First-principles data

When an O atom (neighbours Ga at 1.85 Å (which has 4 O), Ga at 1.87 Å (4 O), Zn at 1.96 Å (4 O)) in low-density a-InGaZnO₄ (ρ = 5.53 g/cm³) (defect-free, quenched sample 4) is calculated with DFT (r2SCAN) (remark: not checked against measurements; a learned potential made the glass), the initial-state O 1s binding-energy shift (relative to its element's mean in the defect-free film) is 0.46 eV.